First-principles data

ZnSnSi2O6 (space group C2/c, monoclinic)
functional: r²SCAN
K/μ: 1.81
longitudinal acoustic velocity: 5.74 km s⁻¹
transverse sound velocity: 3.24 km s⁻¹
Debye velocity: 3.60 km s⁻¹
Debye temperature θ_D: 453 K
amorphous limit of the lattice thermal conductivity: 1.2 W/(m K)

Na2UO4 (space group Pbam, orthorhombic)
functional: r²SCAN
K/μ: 1.77
longitudinal acoustic velocity: 4.38 km s⁻¹
transverse sound velocity: 2.49 km s⁻¹
Debye velocity: 2.76 km s⁻¹
Debye temperature θ_D: 343 K
amorphous limit of the lattice thermal conductivity: 0.90 W/(m K)

MgNiGe2 (space group Cmcm, orthorhombic)
functional: r²SCAN
remark: metallic, and in good metals electrons carry most of the heat
K/μ: 2.51
longitudinal acoustic velocity: 4.86 km s⁻¹
transverse sound velocity: 2.48 km s⁻¹
Debye velocity: 2.78 km s⁻¹
Debye temperature θ_D: 331 K
amorphous limit of the lattice thermal conductivity: 0.87 W/(m K)

Pd2PtSe6 (space group C2/m)
functional: r²SCAN+rVV10
K/μ: 2.11
longitudinal acoustic velocity: 2.86 km s⁻¹
transverse sound velocity: 1.54 km s⁻¹
Debye velocity: 1.72 km s⁻¹
Debye temperature θ_D: 182 K
amorphous limit of the lattice thermal conductivity: 0.42 W/(m K)